Task: estimate the DFT-PBEsol result for HfZn2 [Fd-3m] (on the lattice of HfCo2).
Answer: longitudinal sound velocity v_l (polycrystalline) 5.645 km s⁻¹, polycrystalline transverse sound velocity 2.898 km s⁻¹ and Debye temperature from elastic constants 411.7 K
Experiment gives unstrained HfZn2 (cubic Laves, MgCu2 type, Fd-3m) a Debye temperature of 289 K (calorimetric, low-temperature heat capacity).

Q: What does PET-OMat-S (machine-learned potential) give for CsCl-type ZnZr?
A: The longitudinal sound velocity v_l (polycrystalline) is 4.722 km s⁻¹, the polycrystalline transverse sound velocity is 2.345 km s⁻¹ and the Debye temperature from elastic constants is 295.6 K.